We ran r2SCAN+U+rVV10 on Cu₄GeO₆ [C2] and found that its maximum local magnetic moment is 0.67 μB, its saturation magnetic polarisation J_s is 0.00 T and its energy by which FM order is favored over the best competing order is -33 meV per magnetic atom.

When Ni6Pt24TlPb [P4/mmm] is calculated with DFT-r2SCAN (remark: the magnetic order is undecided), the maximum local magnetic moment is 1.21 μB, the saturation magnetic polarisation J_s is 0.27 T, the magnitude of the spin polarisation P at the Fermi energy is 2 % and the energy by which FM order is favored over the best competing order is 1 meV per magnetic atom.

When NpMo₆S₈ [R3̄] is calculated with DFT-r2SCAN (remark: the magnetic order is undecided), the maximum local magnetic moment is 3.64 μB, the saturation magnetic polarisation J_s is 0.00 T, the magnitude of the spin polarisation P at the Fermi energy is 0.00 % and the energy by which FM order is favored over the best competing order is 0.0 meV per magnetic atom.

When Mg₈Hg₃TcTe₁₂ [P1] is calculated with r2SCAN+rVV10, the maximum local magnetic moment is 3.49 μB, the saturation magnetic polarisation J_s is 0.00 T and the energy by which FM order is favored over the best competing order is -3 meV per magnetic atom.

When Han purple (BaCuSi₂O₆) [I4/mmm] is calculated with r2SCAN+U, the maximum local magnetic moment is 0.70 μB, the saturation magnetic polarisation J_s is 0.00 T and the energy by which FM order is favored over the best competing order is -5 meV per magnetic atom.

We ran r2SCAN+rVV10 on Ta₃MoS₈ [Cm] (remark: the magnetic order is undecided) and found that its maximum local magnetic moment is 0.22 μB, its saturation magnetic polarisation J_s is 0.05 T, its magnitude of the spin polarisation P at the Fermi energy is 38 % and its energy by which FM order is favored over the best competing order is 1 meV per magnetic atom.

When BaTaN₂ [P4/nmm] is calculated with DFT-r2SCAN (remark: the magnetic order is undecided), the maximum local magnetic moment is 0.09 μB, the saturation magnetic polarisation J_s is 0.07 T and the magnitude of the spin polarisation P at the Fermi energy is 35 %.

We ran DFT-r2SCAN on Ti₄₇CoGe₄₈ [Pm] (remark: the magnetic order is undecided) and found that its maximum local magnetic moment is 1.59 μB, its saturation magnetic polarisation J_s is 0.02 T and its magnitude of the spin polarisation P at the Fermi energy is 3 %.